First-principles data

[PBEsol ΔSCF on r2SCAN+rVV10 geometries] fluorinated monoclinic HfO2(001), with 7.6 bridging F per nm², F atom (bonded to Cl, and to Hf of the surface) of intact adsorbed ClF3, coverage 0.95 per nm² (remark: its lab check passed, but had no case like this; one of several forms of this termination; the surface is metastable, as it has a lower form; at best metastable, as a reacted form is lower; less sure, as electrons probably drifted into a level that the hole pulls down): core-level F 1s binding energy (from the vacuum level of the adsorbate-free surface, calibrated to one measured line) = 691.59 eV